Simulation summary

crystal; space group; case; method; remark; result
θ-aluminum(III) oxide; -; vacancy-assisted diffusion of substitutional chlorine on oxygen sites, q=+1; RPA+ on HSE06's orbitals; "At the highest saddle the closed shell isn't the lowest electronic state; The program warned of gap_may_close; this method missed its lab check"; activation energy for migration along [0 1 0] 4.74 eV
SiC; -; P migration by the interstitial mechanism, 4H, charge -1; r²SCAN; this method missed its lab check; diffusion barrier in the (0 0 1) plane 1.35 eV
zinc-blende ZnTe; -; diffusion of interstitial chlorine, q=-1; r²SCAN; this method missed its lab check; migration energy for three-dimensional diffusion 1.08 eV
zinc-blende gallium monoarsenide; -; diffusion of interstitial zirconium, q=+2, unpaired electrons: 2; HSE06; "The search reached its limit of time before it had tried every likely hop, so a lower path is likelier than usual; If the spin changes on the way, to 0 unpaired electrons, the barrier in r2SCAN could be as low as 1.20 eV; If the spin changes on the way, to 0 unpaired electrons, the barrier in HSE06 could be as low as 1.32 eV"; migration barrier in all three dimensions 1.93 eV
SnTe; Pnma; Sn migration by the interstitial mechanism, charge: 2, path: the easiest; r2SCAN+rVV10 on a learned potential's paths; -; activation energy for migration 0.11 eV
tetragonal tin(II) oxide; -; diffusion of interstitial hafnium, q=+2; r²SCAN; "r2SCAN's barrier changed by +0.37 eV from the smaller supercell to the larger, so it may not be converged in the cell's size; In r2SCAN a form with the displaced host atom further from the guest, or the host further rearranged, lies up to 0.5 eV below the lowest compact form"; migration energy in the (0 0 1) plane 2.23 eV
polar orthorhombic hafnium(IV) oxide; -; V_O migration, q=+2; r²SCAN; not checked against measurements; 2NN hop barrier (d = 2.54 Å) 0.48 eV
bixbyite diindium trioxide; -; diffusion of interstitial helium, q=0; r²SCAN; this method missed its lab check; migration energy for three-dimensional diffusion 0.96 eV
GaP; -; N migration by the interstitial mechanism, zinc-blende, charge -1; CCSD(T) embedded in RPA+; The region's orbitals weren't clearly set apart from the rest in both structures, so the two regions may not be alike; migration energy for three-dimensional diffusion 1.96 eV
GaN; -; Ru migration by the interstitial mechanism, wurtzite, charge +2; RPA+ on r2SCAN's orbitals; "At the highest saddle the closed shell isn't the lowest electronic state; If the spin changes on the way, to 2 unpaired electrons, the barrier in r2SCAN could be as low as 2.25 eV; If the spin changes on the way, to 2 unpaired electrons, the barrier in HSE06 could be as low as 2.46 eV; this method missed its lab check"; diffusion barrier in the (0 0 1) plane 2.70 eV
bulk 2H-tungsten(IV) sulfide; -; diffusion of interstitial tantalum, q=0, unpaired electrons: 5; r²SCAN; "If the spin changes on the way, to 1 unpaired electrons, the barrier in r2SCAN could be as low as 1.19 eV; If the spin changes on the way, to 1 unpaired electrons, the barrier in HSE06 could be as low as 1.63 eV; If the spin changes on the way, to 3 unpaired electrons, the barrier in r2SCAN could be as low as 1.25 eV; If the spin changes on the way, to 3 unpaired electrons, the barrier in HSE06 could be as low as 1.65 eV"; "migration energy in the (0 0 1) plane 1.91 eV; 3D migration energy Em (upper bound) 3.21 eV"
rock-salt magnesium monoxide; -; V_O migration, q=+2; CCSD(T) embedded in RPA+; not checked against measurements; 1NN hop barrier (d = 2.97 Å) 2.21 eV
wurtzite aluminium nitride; -; vacancy-assisted diffusion of substitutional tin on aluminum sites, q=-2; HSE06; -; "migration energy in the (0 0 1) plane 2.73 eV; energy of the highest saddle point for an impurity jump 1.45 eV"
Ge; -; Au migration by the interstitial mechanism, diamond-cubic, charge +1; r²SCAN; -; migration energy for three-dimensional diffusion 0.25 eV
zinc-blende ZnSe; -; diffusion of interstitial gold, q=+1; r²SCAN; -; migration barrier in all three dimensions 0.36 eV
TiO2; -; Br migration by the interstitial mechanism, rutile, charge +1; r²SCAN; this method missed its lab check; migration energy for three-dimensional diffusion 0.94 eV
garnet Y₃Al₅O₁₂; -; diffusion of interstitial gold, q=-1; HSE06; "r2SCAN's barrier changed by +0.37 eV from the smaller supercell to the larger, so it may not be converged in the cell's size; In r2SCAN a form with the displaced host atom further from the guest, or the host further rearranged, lies up to 0.9 eV below the lowest compact form"; migration barrier in all three dimensions 1.12 eV
hexagonal lanthanum sesquioxide; -; diffusion of interstitial iron, q=+3, unpaired electrons: 5; r²SCAN; The lowest form's or the saddle's largest moves, in the smaller cell and then in HSE06, add up to over 0.8 Å, so HSE06's value is less sure; "migration energy in the (0 0 1) plane 0.94 eV; 3D migration energy Em (upper bound) 2.42 eV"
zinc-blende ZnS; -; diffusion of interstitial boron, q=-1; HSE06; -; migration barrier in all three dimensions 0.68 eV
rutile tin(IV) oxide; -; diffusion of interstitial carbon, q=+4; HSE06; -; migration barrier Em in the [0 0 1] direction 1.01 eV
monoclinic zirconium(IV) oxide; -; diffusion of interstitial ruthenium, q=+1, unpaired electrons: 1; HSE06; this method missed its lab check; diffusion barrier in the (1 0 0) plane 3.03 eV
wurtzite zinc monoxide; -; V_O migration, q=+2; RPA+ on HSE06's orbitals; not checked against measurements; 2NN hop barrier (d = 3.24 Å) 1.33 eV
bulk 2H-tungsten(IV) selenide; -; diffusion of interstitial silicon, q=+2; RPA+ on r2SCAN's orbitals; this method missed its lab check; diffusion barrier in the (0 0 1) plane 1.13 eV
rutile germanium(IV) oxide; -; diffusion of interstitial silicon, q=+2; HSE06; At the lowest form or the saddle a carrier is only weakly bound, and spreads over much of the supercell; migration barrier Em in the [0 0 1] direction 1.85 eV
β-trisilicon tetranitride; -; diffusion of interstitial bromine, q=-1; HSE06; this method missed its lab check; activation energy for migration along [0 0 1] 0.02 eV
CdTe; -; Mg migration by the interstitial mechanism, zinc-blende, charge +2; HSE06; this method missed its lab check; migration energy for three-dimensional diffusion 0.62 eV
zinc-blende boron monoarsenide; -; diffusion of interstitial aluminum, q=+3; RPA+ on HSE06's orbitals; this method missed its lab check; migration energy for three-dimensional diffusion 2.07 eV
AlAs; -; Zn migration by the interstitial mechanism, zinc-blende, charge 0; r²SCAN; -; migration energy for three-dimensional diffusion 1.04 eV
hexagonal boron nitride; -; diffusion of interstitial carbon, q=-2; CCSD(T) embedded in RPA+; this method missed its lab check; diffusion barrier in the (0 0 1) plane 0.94 eV
barium ditelluride (BaTe₂); #140; V_Ba migration, ion charge: 2, path: the easiest; r2SCAN+rVV10 on a learned potential's paths; -; activation energy for migration 0.91 eV
β-gallium sesquioxide; -; diffusion of interstitial potassium, q=+1; RPA+ on HSE06's orbitals; this method missed its lab check; activation energy for migration along [0 1 0] 0.42 eV
α-quartz silicon(IV) oxide; -; diffusion of interstitial iron, q=+1, unpaired electrons: 3; HSE06; -; migration barrier Em in the [0 0 1] direction 0.13 eV